Computed values

Calculations on CrAg3Se4 [P-43m] with r²SCAN yield a density of electronic states g(E) within roughly 0.4 eV on either side of the Fermi level of 0.541 states/eV per atom, an electron spin polarization in an energy window around EF of 34.67 % and a maximum spin magnetic moment on a single atom of 2.125 μ_B. With HISS, we obtain for a neutral Ti-on-Nb antisite in Ti5NbC3N3 [P3m1] (48-atom cell) a density of electronic states g(E) within roughly 0.4 eV on either side of the Fermi level of 0.264 states/eV per atom. With r²SCAN, we obtain for Zr2V3Ir [R-3m] (remark: doubtful: the average over energy may be far from the value at the Fermi level itself, and can even change the other way) a density of electronic states g(E) within roughly 0.4 eV on either side of the Fermi level of 0.766 states/eV per atom. With DFT-LDA, we obtain for tellurium-site vanadium (site 2 of 2) in orthorhombic Ag2Te2O7 [Imma, #74] (1 in every 8 substituted) a density of electronic states g(E) within roughly 0.4 eV on either side of the Fermi level of 0.348 states/eV per atom. With SCAN+rVV10, we obtain for tetragonal Al6AuBa [P4/mmm, #123] a density of electronic states g(E) within roughly 0.4 eV on either side of the Fermi level of 0.248 states/eV per atom. With r2SCAN+SOC, we obtain for v_V× (10-fold site) in monoclinic WV2TiSi8 [P2, #3] (cell size N_atoms = 36) a density of electronic states g(E) within roughly 0.4 eV on either side of the Fermi level of 0.359 states/eV per atom. With HSE, we obtain for In_Ag× (6-fold site) in monoclinic In3Ag8Sr3 [C2/m, #12] (cell size N_atoms = 28) a density of electronic states g(E) within roughly 0.4 eV on either side of the Fermi level of 0.383 states/eV per atom. With GGA-PBEsol, we obtain for V_Se× (site 1 of 4) in a sheet of TaZr3Se8 (cell size N_atoms = 36) a density of electronic states g(E) within roughly 0.4 eV on either side of the Fermi level of 0.326 states/eV per atom. Calculations on rhombohedral BC2V6 [R-3, #148] with DFT-LDA yield a density of electronic states g(E) within roughly 0.4 eV on either side of the Fermi level of 0.772 states/eV per atom. With GGA-PBEsol, we obtain for Sb_Pd (9-fold site) in orthorhombic Pd3S [Cmcm, #63] (1 in every 24 substituted) a density of electronic states g(E) within roughly 0.4 eV on either side of the Fermi level of 0.537 states/eV per atom. Calculations on tetragonal Zn12CuAg3 [P4/mmm, #123] with optPBE-vdW yield a density of electronic states g(E) within roughly 0.4 eV on either side of the Fermi level of 0.288 states/eV per atom. Calculations on monoclinic GaAu6Mg5 [C2/m, #12] with GGA-PBEsol (remark: doubtful) yield a density of electronic states g(E) within roughly 0.4 eV on either side of the Fermi level of 0.326 states/eV per atom. With HSE, we obtain for orthorhombic dicobalt silicide a density of electronic states g(E) within roughly 0.4 eV on either side of the Fermi level of 0.335 states/eV per atom, an electron spin polarization in an energy window around EF of -28.33 % and a maximum spin magnetic moment on a single atom of 1.420 μ_B. With r²SCAN, we obtain for v_V× (site 1 of 3) in tetragonal V3Ta2HfC6 [P4mm, #99] (cell size N_atoms = 48) a density of electronic states g(E) within roughly 0.4 eV on either side of the Fermi level of 0.370 states/eV per atom. With optB88-vdW, we obtain for tetragonal Mn8Si [I4/mmm, #139] a density of electronic states g(E) within roughly 0.4 eV on either side of the Fermi level of 1.278 states/eV per atom. With r2SCAN+SOC, we obtain for tetragonal InAg2Au [I4/mmm, #139] a density of electronic states g(E) within roughly 0.4 eV on either side of the Fermi level of 0.286 states/eV per atom. Calculations on V_Au× (site 1 of 2) in orthorhombic In2Au4Pd [Cmmm, #65] (cell size N_atoms = 28) with GGA-PBEsol yield a density of electronic states g(E) within roughly 0.4 eV on either side of the Fermi level of 0.370 states/eV per atom. Calculations on P substituting for C in rock-salt ThC [Fm-3m] (1 in 16) with HISS yield a density of electronic states g(E) within roughly 0.4 eV on either side of the Fermi level of 0.161 states/eV per atom. With r²SCAN, we obtain for orthorhombic Ga3ZnPd2Ir4Fe2Ti4 [Fmm2, #42] a density of electronic states g(E) within roughly 0.4 eV on either side of the Fermi level of 0.367 states/eV per atom, an electron spin polarization in an energy window around EF of 11.07 %, a maximum spin magnetic moment on a single atom of 1.423 μ_B and an enthalpy of mixing ΔH_mix from the P-4m2 end members Ti2FeIr2PdZn2 and Ti2FeIr2PdGa2 of -25.00 meV per atom. With GGA-PBEsol, we obtain for hexagonal Pb3La5Sb [P63/mcm, #193] a density of electronic states g(E) within roughly 0.4 eV on either side of the Fermi level of 0.995 states/eV per atom. With r²SCAN, we obtain for Hf2FeIr [Fm-3m] a density of electronic states g(E) within roughly 0.4 eV on either side of the Fermi level of 0.423 states/eV per atom, an electron spin polarization in an energy window around EF of 44.23 % and a maximum spin magnetic moment on a single atom of 1.725 μ_B. With r²SCAN, we obtain for B2 ScRu [Pm-3m] a density of electronic states g(E) within roughly 0.4 eV on either side of the Fermi level of 0.863 states/eV per atom. With HSE, we obtain for orthorhombic La4Mg3 [Cmmm, #65] a density of electronic states g(E) within roughly 0.4 eV on either side of the Fermi level of 1.172 states/eV per atom. Calculations on a neutral N vacancy (site 1 of 2) in Sc10Ge4N3 [I4/mmm] (34-atom cell) with r²SCAN yield a density of electronic states g(E) within roughly 0.4 eV on either side of the Fermi level of 0.684 states/eV per atom. With HSE, we obtain for a neutral C vacancy (next to 6 Ti) in ZrTi3C2S2 [P3m1] (32-atom cell) a density of electronic states g(E) within roughly 0.4 eV on either side of the Fermi level of 0.348 states/eV per atom. Calculations on triclinic Bi5Pd6AsSb2 [P1, #1] (two dopants in close proximity) with r²SCAN yield a density of electronic states g(E) within roughly 0.4 eV on either side of the Fermi level of 0.423 states/eV per atom. With HSE, we obtain for cubic InAlPt6 [Fm-3m, #225] a density of electronic states g(E) within roughly 0.4 eV on either side of the Fermi level of 0.516 states/eV per atom, an arithmetic mean of the Voigt and Reuss shear moduli of 80.39 GPa, a Hill-averaged Young's modulus of 216.4 GPa, a c11 of 316.2 GPa, a c12 of 193.3 GPa and a c44 of 96.23 GPa. Calculations on In_Mg in tetragonal MgSrBa2 [P4/mmm, #123] (1 in every 8 substituted) with HSE yield a density of electronic states g(E) within roughly 0.4 eV on either side of the Fermi level of 1.000 states/eV per atom. Calculations on Pd_S× in cubic BiPdS [P213, #198] (cell size N_atoms = 24) with vdW-DF2 yield a density of electronic states g(E) within roughly 0.4 eV on either side of the Fermi level of 0.401 states/eV per atom. With r2SCAN+rVV10, we obtain for a neutral Te vacancy (site 2 of 3) in Ge5Te6 [C2/m] (33-atom cell) a density of electronic states g(E) within roughly 0.4 eV on either side of the Fermi level of 0.311 states/eV per atom. With r²SCAN, we obtain for Ni2Sn3 [P63/mmc] a density of electronic states g(E) within roughly 0.4 eV on either side of the Fermi level of 0.322 states/eV per atom. With HSEsol, we obtain for Hf_Ni× (site 2 of 3) in rhombohedral Ni9Hf2Ca [R-3m, #166] (cell size N_atoms = 36) a density of electronic states g(E) within roughly 0.4 eV on either side of the Fermi level of 0.420 states/eV per atom, an electron spin polarization in an energy window around EF of -6.53 %, a total spin magnetic moment of the cell of 6.155 μ_B and a maximum spin magnetic moment on a single atom of 0.867 μ_B.